Computed values

Formula  Symmetry  Case  Theory  Remark  Result
HgZn3STe3  P3m1  (11-20) surface, 10.6 Å film  HSE06  -  calculated band gap 1.90 eV
Ga4PSb3  R3m  Sn substituting for Ga (site 1 of 4), 1 in 16  SG4  doubtful: it includes the strain energy of another functional's geometry  substitution energy E_sub 0.81 eV
Ba3RuCu2O9  P-3m1, no. 164  neutral H at an interstitial site (H_i), 30-atom cell  r²SCAN  doubtful  DOS within ~0.4 eV of EF 0.343 states/eV per atom; spin polarization around the Fermi energy 59.44 %; net spin magnetic moment per cell 4.639 μB; maximum local spin moment 1.188 μB
(100) InGa3Al2N6 surface  C2, no. 5  4.8 Å film  HISS+SOC  -  calculated band gap 3.01 eV
Hf2Zr6SiCN4  C2, no. 5  -  r²SCAN  -  crystal density 7.848 g/cm³; ⟨dNN⟩ 2.242 Å; a-axis lattice constant 6.641 Å; cell length b 9.498 Å; length of lattice vector c 6.712 Å; angle between the a and c axes of the conventional cell 90.03 deg
Mg3In  P63/mmc, no. 194  Sn dopant on an In site (Sn_In), 1 in 12  PBEsol  -  DOS within ~0.4 eV of EF 0.434 states/eV per atom
21R-SiC  -  N dopant on a C site (N_C) (site 3 of 7), 14.3% N  r²SCAN  -  a-axis lattice constant 3.071 Å; length of lattice vector c 52.46 Å; ⟨dNN⟩ (dopant site, 4-fold coordination) 1.892 Å; change in average atomic volume -1.212 %
(110) NbAu4Ag surface  P4/mmm, no. 123  6.1 Å film  r²SCAN  -  surface energy γ 1.32 J/m^2
Na3Ba3Sb2Bi  P-62m, no. 189  -  r²SCAN  -  reciprocal of the direction-averaged inverse hole effective mass 0.283 m_e
Y8Zn2In  C2/m  (110) surface, 9.6 Å film  HSE06  -  E_vac − EF 2.86 eV
KNa3O2  Imma  -  PBEsol+D3  doubtful: it includes the strain energy of another functional's geometry  mixing enthalpy with respect to P42/mnm K2O and P42/mnm Na2O 20.94 meV/atom
CaCuAl  I4/mmm  (100) surface, 8.6 Å film  optB86b-vdW  -  E_vac − EF 3.52 eV
Sn2OFBr  Cmme, no. 67  -  SevenNet-l3i5 (machine-learned potential)  -  atomic volume 21.4 Å³ per atom
(010) FrRbO4 surface  C2/m, no. 12  8.5 Å film  r²SCAN  -  calculated band gap 0.00 eV
(100) Y3CTe surface  Cmcm, no. 63  7.6 Å film  r²SCAN  -  E_vac − EF 2.97 eV
CaY2Pd  P4/mmm, no. 123  neutral Ca vacancy (V_Ca), 32-atom cell, from the pure elements  optB88-vdW  doubtful: it includes the strain energy of another functional's geometry  formation energy 1.11 eV
Heusler MnCo2Si  Fm-3m, no. 225  Au dopant on a Si site (Au_Si), 25% Au  LDA  -  DOS within ~0.4 eV of EF 0.704 states/eV per atom; spin polarization around the Fermi energy 30.54 %; net spin magnetic moment per cell 17.52 μB; maximum local spin moment 2.839 μB
Ti2WSi2  -  slab cut parallel to the (101) plane, about 11 Å thick (on the ordered crystal's own axes), with Hf for the outermost Ti  PBEsol  -  E_vac − EF 3.81 eV
Sc4Co  I4/m, no. 87  -  LDA  -  single-crystal elastic constant C33 146.8 GPa; single-crystal elastic constant C44 39.84 GPa; isotropic Poisson ratio (VRH) 0.324; polycrystalline P-wave velocity 5.269 km/s; transverse acoustic velocity vT in polycrystalline form 2.689 km/s; elastic-constant Debye temperature TD 336.1 K
(110) Ag4Cu surface  I4/m, no. 87  13.4 Å film  PBEsol  -  E_vac − EF 4.28 eV
ZrTiNi2Ge4  P4mm, no. 99  -  r²SCAN  -  a-axis lattice constant 3.748 Å; length of lattice vector c 8.730 Å
YZn2Ga2  P4/nmm, no. 129  -  SevenNet-0 (machine-learned potential)  -  atomic volume 18.6 Å³ per atom
BaPdI4O12  P1  F substituting for O (site 4 of 12), 4.17% F  HSE06  -  a-axis lattice constant 5.972 Å; cell length b 7.423 Å; length of lattice vector c 8.190 Å; avg. dopant–NN distance 2.424 Å; change in average atomic volume 1.004 %
MgCd2Se3  Imm2  (010) surface, 6.4 Å film  PBEsol  -  CBM depth below vacuum 4.05 eV